Simulation summary

beta-Si3N4 (P63/m), complex of carbon at the nitrogen position and aluminum at the silicon position (C(N)–Al(Si)), charge +1, spin 1/2, on the N site with 3 Si at a mean 1.73 Å, about C1 symmetry, nucleus: N with 3 Si at 1.73 to 1.74 Å, 2.79 Å from the atom with the most spin
functional: PBEsol on HSE06 geometries
¹⁴N isotropic hyperfine coupling constant: 7.55 MHz
b(¹⁴N) in A∥ = a + 2b: 3.65 MHz
quadrupolar coupling constant CQ for nitrogen-14: -1.85 MHz
spin-up minus spin-down electron count in the atom's Voronoi cell: 0.072 electrons

wurtzite GaN (P63mc), complex of a gallium monovacancy and germanium at the gallium position (V(Ga)–Ge(Ga)), charge +1, spin 3/2, about C1 symmetry, nucleus: N with 3 Ga at 1.92 to 1.94 Å, 3.6 Å from the atom with the most spin, mean of 2 alike
functional: hybrid DFT (HSE06)
remark: the ground state is unsure
¹⁴N isotropic hyperfine coupling constant: 11.9 MHz
b(¹⁴N) in A∥ = a + 2b: 12.9 MHz
quadrupolar coupling constant CQ for nitrogen-14: 4.30 MHz
nuclear quadrupole coupling asymmetry η: 0.01
spin-up minus spin-down electron count in the atom's Voronoi cell: 0.859 electrons
site-projected net spin of s character (PAW sphere): 0.023 electrons

Si2N2O (Cmc21), complex of a hydrogen interstitial defect and a nitrogen antisite on the oxygen site (H(i)–N(O)), charge +1, spin 1/2, about Cs symmetry, nucleus: N with 3 Si at 1.70 to 1.74 Å, 2.7 Å from the atom with the most spin, mean of 2 alike
functional: r2SCAN on HSE06 geometries
remark: in a test radical the isotropic part was over 25% off the all-electron value
¹⁴N isotropic hyperfine coupling constant: 10.7 MHz
b(¹⁴N) in A∥ = a + 2b: 7.40 MHz